Computed values

Q: What does GFN1-xTB (tight binding) give for ordered Ga0.5Al0.5P (P-4m2) (under an applied pressure of 3 GPa)?
A: The V/N is 21.0 Å^3/atom.